Computed values

According to PBEsol on r2SCAN geometries, vacancy-mediated migration of Zn in AlOs in Pm-3m (substitutional on the Os site, paired with V_Os) (remark: not checked against measurements) has a binding energy of the solute–vacancy pair (positive values mean binding) of 0.27 eV.